Computed values

Crystal & Case & Functional & Remark & Result \\
\hline
Ta(110) clean surface & reaction OMe* → H2C=O* + H* (ligand's decomposition on a metal; following MeOH → OMe* + H), 1.23 nm² cell & r2SCAN+rVV10 & - & E$_{act}$ 0.80 eV; E$_{a}$,rev 1.21 eV \\
InGaZnO$_{4}$ in the amorphous state & reaction Ga-O + H2O → Ga-OH + H-O of one molecule with one Ga-O bond, at one 1.87 Å bond picked as typical, with the attacked Ga bonded to 5 O, and the leaving O to 1 Ga, 2 Zn and 1 In at angles of 103°, 106° and 131° to the bond & r2SCAN+rVV10 & a learned potential made the glass & calculated E$_{g}$(Γ) before the molecule arrives 1.32 eV; calculated supercell band gap at Γ with the unreacted molecule nearby 1.51 eV \\